First-principles data

With harmonic transition-state theory on rev-vdW-DF2, we obtain for the reaction COH* → OH* + C* on Mo/Si-terminated tetragonal MoSi2(110) (remark: this method missed its lab check on barriers) a log10 kf(200 °C) in s⁻¹ of 4.0, a log10 kf(300 °C) in s⁻¹ of 5.5, a log10 kf(400 °C) in s⁻¹ of 6.6 and a log10 of the reverse rate coefficient in s⁻¹ per surface site at 300 °C, for unit coverages of the reacting species of -0.7.